First-principles data

When LiLaF4 (space group I41/a) is calculated with HSE06, the computed lowest direct bandgap is 9.93 eV. We ran HSE06 on Ca$_{2}$I$_{6}$Pb (space group R-3m) and found that its computed lowest direct bandgap is 3.35 eV. When AsRhSb (space group P2$_{1}$/c) is calculated with HSE06, the computed lowest direct bandgap is 0.75 eV. Experimentally, it has a band gap of 0.4 eV (ceramic, 300 to 500 K, thermal gap, approximate, resistivity vs temperature). When β-diarsenic tritelluride (space group R-3m) is calculated with HSE06, the computed lowest direct bandgap is 0.41 eV. Measurements on As2Te3 (C2/m) find a band gap of 1.0 eV (298 K).